According to r2SCAN meta-GGA, Ta2Rh5Ge (Pbam) has an unscreened Drude plasma energy of 2.59 eV, a lowest unscreened intraband plasma energy over electric-field directions of 2.45 eV, a lowest plasmon frequency of 14.65 eV, a solar absorptance at zero transmittance of 46 %, a T_vis of a 10 nm film of 16 % and a width of the hyperbolic region of 0.00 eV.
According to r2SCAN meta-GGA, Hf2PtZn (P4/mmm) has an unscreened Drude plasma energy of 4.75 eV, a lowest unscreened intraband plasma energy over electric-field directions of 4.39 eV, a lowest plasmon frequency of 14.16 eV, a Q_LSP (−ε′/ε″) at 633 nm of 0.16, a solar absorptance at zero transmittance of 42 % and a T_vis of a 10 nm film of 26 %.
At the r2SCAN meta-GGA level, CaLaNi2Ge4 (Amm2) shows an unscreened Drude plasma energy of 4.43 eV, a lowest unscreened intraband plasma energy over electric-field directions of 3.21 eV, a lowest plasmon frequency of 15.15 eV, a solar absorptance at zero transmittance of 46 %, a T_vis of a 10 nm film of 33 % and a width of the hyperbolic region of 0.00 eV.
According to r2SCAN meta-GGA, YbZnGaAl2 (I4mm) has an unscreened Drude plasma energy of 3.97 eV, a lowest unscreened intraband plasma energy over electric-field directions of 2.64 eV, a lowest plasmon frequency of 14.06 eV, a solar absorptance at zero transmittance of 41 %, a T_vis of a 10 nm film of 16 % and a width of the hyperbolic region of 0.00 eV.